Simulation summary

According to PET-OMat-S (machine-learned potential), VPt5Ni6 [Immm] has a min. optical phonon freq. at Γ (imag. as negative) of 88.90 cm-1.

At the PET-OMat-S (machine-learned potential) level, a neutral B interstitial in Mg3Ir2RhIn3 [P-62m] (27-atom cell, from the pure elements) shows a formation energy of -0.69 eV.

At the r2SCAN level, a K2NaCrF6(110) slab [Fm-3m] (8.8 Å thick film) shows a surface energy per unit area of 0.55 J/m².

At the r²SCAN+SOC level, a Pb-for-Al substitution (Pb_Al) (site 2 of 3) in ordered Ga0.5Al0.5P [C2] (1 out of 9) (remark: doubtful: it includes the strain energy of another functional's geometry) shows a substitution energy of 2.96 eV.

At the PBEsol level, a Ga3Al2As4Sb(010) slab [Cm] (6.1 Å thick film) shows an ionization energy of 5.05 eV.

According to MS-PBEl, a (100) surface slab of FePtNi (≈8-Å-thick layer, indices in the ordered crystal's lattice basis) has a magnetic moment of 1.41 μ_B/atom.

Measurements on undoped ZnSe (wurtzite, P63mc) find a band gap of 2.8 eV. At the DD-RSH-CAM level, an Ag-for-Zn substitution (Ag_Zn) in wurtzite ZnSe (1 out of 18) shows a computed largest energy gap near the Fermi level of 2.187 eV and a maximum local spin moment of 0.111 Bohr magnetons.

According to r²SCAN+rVV10, Si substituting for P in BaMnP2Se8 [P-3] (1 in 6) (remark: doubtful: the moment doesn't fit the electron count, so bands are partly filled on this k-mesh) has a cell spin magnetic moment of 8.258 Bohr magnetons and a maximum local spin moment of 3.395 Bohr magnetons.

According to HSE06, a neutral Hf-on-Mn antisite in MnIn2HfO6 [R3] (40-atom cell) has a computed largest energy gap near the Fermi level of 1.464 eV, a computed energy gap between occupied and unoccupied states of 1.464 eV, a cell spin magnetic moment of 15 Bohr magnetons and a maximum local spin moment of 4.572 Bohr magnetons.

At the HSE06 level, I substituting for Te in Sr4BiTe3 [Pm-3m] (1 in 12) shows a substitution energy of -1.07 eV.

According to PBEsol, a F-for-O substitution (F_O) in pyrite-type IrO2 (1 out of 16) has a substitution energy of 0.45 eV.

According to PBEsol, YAgSe2 [P-3m1] (remark: without LO-TO splitting) has a top zone-centre optical mode of 203 cm-1.

According to HSE06@PBE, the (010) surface of SiGeO4 [Cmmm] (9.2 Å film) has a computed minimum direct band gap of 3.925 eV.

At the r2SCAN level, a neutral B interstitial defect (B_i) in CaLa3Pd12 [P4/mmm] (32 atoms/cell) shows an electronic density of states near the Fermi level (within about 0.4 eV) of 0.280 states/eV per atom.

At the PBEsol level, Pt4Ni [C2/m] shows a magnetic moment of 0.28 μ_B/atom.

According to HSE12+SOC, a Si-for-Sn substitution (Si_Sn) in CdSnPSb [I2_12_12_1] (1 out of 8) has a computed largest energy gap near the Fermi level of 0.560 eV and a computed energy gap between occupied and unoccupied states of 0.560 eV.

According to r2SCAN, the neutral Cd self-interstitial (Cd_i) in Cd4Hg3Te7 [Imm2] (28 atoms/cell) has a computed energy gap between occupied and unoccupied states of 0.000 eV.

At the HSE06 level, Ru2Ir3Zn [P4/mmm] shows a computed band-gap energy of 0.00 eV.

According to r²SCAN+D4, Ba2Sr2P2O [I4/mmm] has a V/N of 28.3 A^3/atom.

According to HSE06, Na2SnF6 [P-31m] has a computed largest energy gap near the Fermi level of 7.741 eV and a computed energy gap between occupied and unoccupied states of 7.741 eV.

According to PBEsol, a neutral Al monovacancy (V_Al) (next to 8 Al and 4 Ga) in Ga5Al7 [C2/m] (36-atom cell, Al-rich growth conditions) has a formation energy of 0.25 eV.

According to EV93, a (100) surface slab of Ba2CdB2O6 (slab thickness of about 8 Å) has an ionization energy of 3.69 eV.

At the HISS level, a Pt4Pd4Bi(100) slab [I4/mmm] (4.2 Å thick film) shows a computed band-gap energy of 0.00 eV.

According to rVV10, a freestanding sheet of ordered In2S1.5Se1.5 [Pm] (1L) (remark: doubtful) has an ionization energy of 5.15 eV.

According to HSE06, a Pt-for-Ru substitution (Pt_Ru) in RuNi3Al4 [Cmmm] (1 out of 4) has an electronic density of states near the Fermi level (within about 0.4 eV) of 0.290 states/eV per atom.

According to HSE06, a neutral O monovacancy (V_O) (next to 2 Fe and 1 Sc) in ScBiFe2O6 [Amm2] (30 atoms/cell) (remark: not the ground state) has an average outward relaxation of the first-neighbor shell around the defect of 0.116 Å and a max. displacement of host atoms of 0.307 Å.

At the PBEsol level, the (110) surface of HfZrAg [P4/mmm] (4.5 Å film) shows an electron work function of 3.97 eV.

At the HSE06 level, the (11-20) surface of Hf2ZrN2 [R3m] (6.4 Å film) shows a computed band-gap energy of 0.00 eV.

At the PBE0 level, a W-for-Nb substitution (W_Nb) in KNaEuNbO5 [P4/nmm] (1 out of 4) (remark: doubtful) shows a computed largest energy gap near the Fermi level of 3.428 eV.

At the PBEsol level, an In-for-Al substitution (In_Al) (site 2 of 2) in Ga2AlN3 [Pm] (1 out of 8) shows a substitution energy of 3.26 eV.

According to r²SCAN+rVV10, B4PAs2Sb [R3m] has a directionally averaged hole effective mass (harmonic mean) of 0.267 m_e.

According to r²SCAN+SOC, a Cd-for-Ag substitution (Cd_Ag) in Ag2HgSnSe2Te2 [C2] (1 out of 8) (remark: doubtful: it includes the strain energy of another functional's geometry) has a substitution energy of -0.47 eV.